DFT results

According to r2SCAN meta-GGA, the (10-10) surface plane of Ta2Ni3Zn (space group P63/mmc, hexagonal) (slab thickness = 8.4 Å) has a density of states within about 0.2 eV of the Fermi level of 1.049 states/eV per atom.

At the r2SCAN+SOC level, Pt3Cu2 (space group P4/m, tetragonal) shows a density of states within about 0.2 eV of the Fermi level of 0.876 states/eV per atom.

According to TASK, the (010) surface of YIrSi (space group Pnma) (6.3 Å film) has a density of states within about 0.2 eV of the Fermi level of 0.491 states/eV per atom.

According to DFT (PBEsol), Sr3Zn2Sn4 (space group C2/m, monoclinic) has a density of states within about 0.2 eV of the Fermi level of 0.247 states/eV per atom, a shear modulus (Hill average) of 25.69 GPa, a Young's modulus (Hill average) of 64.44 GPa, a Poisson's ratio (Hill average) of 0.254, a longitudinal speed of sound in a polycrystal of 3.648 km/s and a transverse speed of sound in a polycrystal of 2.094 km/s.

According to DFT (PBEsol), CeTiGe (space group P4/nmm, tetragonal) has a density of states within about 0.2 eV of the Fermi level of 2.426 states/eV per atom, a spin polarisation near the Fermi level of 21.20 % and a largest spin moment on one atom of 0.194 μB.

At the DFT (PBEsol) level, YNi4Ga2Al (space group R-3m) shows a density of states within about 0.2 eV of the Fermi level of 0.484 states/eV per atom, a shear modulus (Hill average) of 55.49 GPa, a Young's modulus (Hill average) of 145.7 GPa, an elastic constant C11 of 240.6 GPa, an elastic constant C12 of 115.9 GPa and an elastic constant C13 of 85.59 GPa.

According to optPBE-vdW, the (11-20) surface plane of Mg2Pd3Sn2 (space group R3m, rhombohedral) (slab thickness = 4.5 Å) has a density of states within about 0.2 eV of the Fermi level of 0.515 states/eV per atom.

According to HSE06 hybrid DFT, the (11-20) surface plane of Au5In2Sb2 (space group P-3m1, trigonal) (slab thickness = 6.1 Å) has a density of states within about 0.2 eV of the Fermi level of 0.305 states/eV per atom.

At the BEEF-vdW level, the (11-20) surface of HfTi3Bi2P2 (space group P3m1) (3.7 Å film) shows a density of states within about 0.2 eV of the Fermi level of 0.785 states/eV per atom.

At the DFT-LDA level, the (010) surface of In4GaTe3Se2 (space group R3m) (8.4 Å film) shows a density of states within about 0.2 eV of the Fermi level of 0.281 states/eV per atom.

According to SG4, the (010) surface plane of Sc6SeS5 (space group C2/m, monoclinic) (slab thickness = 11.0 Å) has a density of states within about 0.2 eV of the Fermi level of 0.403 states/eV per atom.

At the DFT (PBEsol) level, the (100) surface plane of AuCu2SiS4 (space group I-42m, tetragonal) (slab thickness = 5.4 Å) shows a density of states within about 0.2 eV of the Fermi level of 0.823 states/eV per atom.

At the HSE06 hybrid DFT level, the (001) surface plane of VNi3 (space group Pmmn, orthorhombic) (slab thickness = 8.7 Å) shows a density of states within about 0.2 eV of the Fermi level of 0.566 states/eV per atom.

According to r2SCAN meta-GGA, the (010) surface plane of Hf2IrPd (space group Cmcm, orthorhombic) (slab thickness = 9.6 Å) has a density of states within about 0.2 eV of the Fermi level of 0.814 states/eV per atom.

At the HSE03 level, TiNiGe2 (space group P4/nmm, tetragonal) shows a density of states within about 0.2 eV of the Fermi level of 0.558 states/eV per atom.

According to r2SCAN meta-GGA, a (100)-oriented film of ZrVSb (about 8 Å thick, orientation given in the ordered crystal's axes, with bismuth in place of the outermost antimony) (remark: doubtful: the cells may be in different spin or electronic states, so their differences needn't come from the stated change) has a density of states within about 0.2 eV of the Fermi level of 0.537 states/eV per atom.

According to r2SCAN meta-GGA, the (100) surface plane of Fe3Al4 (space group I4/mmm, tetragonal) (slab thickness = 5.9 Å) has a density of states within about 0.2 eV of the Fermi level of 0.597 states/eV per atom, a spin polarisation near the Fermi level of -25.98 % and a largest spin moment on one atom of 2.814 μB.

According to r2SCAN meta-GGA, a (110) film of Co2PtNi2 (about 7 Å thick (on the ordered crystal's own axes)) has a density of states within about 0.2 eV of the Fermi level of 1.072 states/eV per atom, a spin polarisation near the Fermi level of -68.76 % and a largest spin moment on one atom of 2.097 μB.

At the AM05 level, the (100) surface plane of CaMg5Ag2 (space group Immm, orthorhombic) (slab thickness = 7.2 Å) shows a density of states within about 0.2 eV of the Fermi level of 0.551 states/eV per atom.

According to HSEsol, the (001) surface plane of WCo8 (space group I4/mmm, tetragonal) (slab thickness = 3.5 Å) has a density of states within about 0.2 eV of the Fermi level of 0.149 states/eV per atom, a spin polarisation near the Fermi level of -33.50 % and a largest spin moment on one atom of 2.169 μB.

According to DFT (PBEsol), the (010) surface plane of Mn2Fe3Al3 (space group Immm, orthorhombic) (slab thickness = 7.9 Å) (remark: doubtful) has a density of states within about 0.2 eV of the Fermi level of 0.894 states/eV per atom, a spin polarisation near the Fermi level of -16.47 % and a largest spin moment on one atom of 1.948 μB.

At the rVV10 level, an atomically thin sheet of Zr3TaTe8 (space group R-3m, rhombohedral) (N = 2 layers) (remark: doubtful) shows a density of states within about 0.2 eV of the Fermi level of 0.412 states/eV per atom.

At the BEEF-vdW level, the (001) surface of Y4CTe2 (space group C2/m) (14.6 Å film) shows a density of states within about 0.2 eV of the Fermi level of 0.666 states/eV per atom.

According to rMGGAC, the (110) surface plane of RuPtP (space group F-43m, cubic) (slab thickness = 15.7 Å) (remark: doubtful) has a density of states within about 0.2 eV of the Fermi level of 0.445 states/eV per atom.